Computed values

## uncovered W(110) vs. NH$_{2}$/NH-terminated amorphous Si$_{3}$N$_{4}$ (4.3 and 4.3 per nm² respectively), initial uptake of bis(ethylbenzene)molybdenum after the inhibitor acetic acid (100 Pa; a full layer wherever it stays), precursor at 10 Pa
transition-state theory on r2SCAN+rVV10 (no better than guessing on published processes) results
remark: this method missed its lab check on sticking probabilities; first steps on ideal surfaces, not a film's selectivity; one patch of a glass that a learned potential made; the slab has a lower form; this approach missed its lab check on selectivity; uptake on Si3N4 is rough; uptake on W(110) is rough
log10(R_W(110)/R_Si$_{3}$N$_{4}$) for uptake at 150 °C: 6.3
log10(R_W(110)/R_Si$_{3}$N$_{4}$) for uptake at 250 °C: 5.1
log10(R_W(110)/R_Si$_{3}$N$_{4}$) for uptake at 350 °C: 4.3